According to DFT-PBEsol, SiO2 (Ima2, orthorhombic) (biaxial ε∥ = -1.2%, (001) plane) has a first-shell O bond distance (max.) of 1.624 Å and a relative change in the (001) interplanar spacing of -0.215 %.
At the DFT-r2SCAN level, LaHfNO2 (Pmma, orthorhombic) shows a first-shell O bond distance (max.) of 2.150 Å.
At the DFT-PBE level, LiAg3O2 (Ibam, orthorhombic) (biaxial ε∥ = +2%, (001) plane) shows a first-shell O bond distance (max.) of 2.168 Å and a relative change in the (001) interplanar spacing of -1.221 %.
According to DFT-PBE, NbRu3O8 (Cmmm, orthorhombic) (biaxial ε∥ = +2%, (100) plane) has a first-shell O bond distance (max.) of 2.071 Å and a relative change in the (100) interplanar spacing of -1.041 %.
According to DFT (LDA), PbGeO3 (Cm, monoclinic) (-2% uniaxial strain parallel to [100]) has a first-shell O bond distance (max.) of 2.144 Å and an average lateral strain of 0.154 %.
At the DFT-PBEsol level, TaNbSb2O10 (Pm, monoclinic) (biaxial ε∥ = +1.5%, (100) plane) shows a first-shell O bond distance (max.) of 2.242 Å and a relative change in the (100) interplanar spacing of -0.893 %.
At the DFT-r2SCAN level, SnSiO4 (Pmma, orthorhombic) (at p = 4.5 GPa) shows a first-shell O bond distance (max.) of 1.871 Å and a volume strain εV of -3.619 %.
At the DFT-PBEsol level, MnNi3O4 (P2/m) (+1% biaxial strain in the (001) plane) shows a first-shell O bond distance (max.) of 2.131 Å and a relative change in the (001) interplanar spacing of -0.886 %.
According to DFT-PBEsol, KBiHf2O6 (Pmm2, orthorhombic) (-1.5% uniaxial strain parallel to [100]) has a first-shell O bond distance (max.) of 2.688 Å and an average lateral strain of 0.364 %.
According to DFT-PBEsol, Hf3ZrO8 (Pmm2, orthorhombic) (biaxial ε∥ = +1.6%, (100) plane) has a first-shell O bond distance (max.) of 2.084 Å and a relative change in the (100) interplanar spacing of -1.237 %.
According to DFT-PBE, Ga3AlO6 (Cm, monoclinic) (biaxial ε∥ = -0.5%, (100) plane) has a first-shell O bond distance (max.) of 2.090 Å and a relative change in the (100) interplanar spacing of 0.569 %.
At the DFT-PBE level, CdInAlO4 (Imma) (-1.2% biaxial strain in the (001) plane) shows a first-shell O bond distance (max.) of 2.229 Å and a relative change in the (001) interplanar spacing of 1.431 %.
According to DFT-PBEsol, Sr3LaTaAl3O12 (Amm2, orthorhombic) (-1.6% uniaxial strain parallel to [100]) has a first-shell O bond distance (max.) of 1.979 Å and an average lateral strain of 0.447 %.
At the DFT-PBEsol level, HfZrO4 (Pc, monoclinic) (-1.6% uniaxial strain parallel to [001]) shows a first-shell O bond distance (max.) of 2.242 Å and an average lateral strain of 0.435 %.
At the DFT-PBEsol level, Cd2MnO4 (Fmmm, orthorhombic) (at p = 2.5 GPa) shows a first-shell O bond distance (max.) of 2.167 Å and a volume strain εV of -1.355 %.
At the DFT-PBE level, θ-Al2O3 (C2/m, monoclinic) (biaxial ε∥ = -2%, (001) plane) shows a first-shell O bond distance (max.) of 1.989 Å and a relative change in the (001) interplanar spacing of 1.122 %.